DFT results

Compound  Space group  Method  Remark  Elastic Debye temperature θD [K]
SrLaBiZrO6  R3, No. 146  DFT (PBEsol)  doubtful: two programs disagree under PBEsol  322.2